| Formula | Symmetry | Functional | Result |
|---|---|---|---|
| ordered CaS$_{0.5}$Se$_{0.5}$ | P$\bar{6}$m2 | PET-MAD-S 1.6 (machine-learned potential) | lowest optical-branch frequency at the BZ center (negative for an imaginary mode) 106.6 cm⁻¹ |
| ordered SnS$_{1.75}$Te$_{0.25}$ | R3m | SevenNet-l3i5 (machine-learned potential) | cell volume per atom 26 Å^3/atom |